DFT results

Q: What does r²SCAN+rVV10 give for SiMe3Cl adsorbed on Cu(100), with half a layer of Cl in fourfold hollows (c(2×2)) (coverage 0.99 per nm², intact)?
A: The shortest nonbonded distance from adsorbate Cl to surface Cl is 3.60 Å.